| Formula | Space group | System | Method | Remark | Result |
|---|---|---|---|---|---|
| Nb4N3 | I4/mmm | Na solute, rich limits set by the pure elements or spontaneous vacancies, ignoring other compounds | r2SCAN | this method missed its lab check | equilibrium E_a for Nb-vacancy-assisted diffusion from the ground-state site, Nb-rich 5.25 eV; N-rich equilibrium activation enthalpy of diffusion via V_Nb, with its most stable site as the zero of energy 3.62 eV |
| Nb2N | P-31m | dissolved K, rich limits set by the pure elements or spontaneous vacancies, ignoring other compounds | PBEsol on r2SCAN geometries | the same calculation in r2SCAN missed its lab check | equilibrium E_a for Nb-vacancy-assisted diffusion from the ground-state site, Nb-rich 6.18 eV; N-rich equilibrium activation enthalpy of diffusion via V_Nb, with its most stable site as the zero of energy 4.57 eV |
| NbSi2 | P6222 | dissolved Ag, rich limits set by the pure elements or spontaneous vacancies, ignoring other compounds | r2SCAN | this method missed its lab check; this route is in doubt | equilibrium E_a for Nb-vacancy-assisted diffusion from the ground-state site, Nb-rich 11.17 eV; Si-rich equilibrium activation enthalpy of diffusion via V_Nb, with its most stable site as the zero of energy 7.16 eV |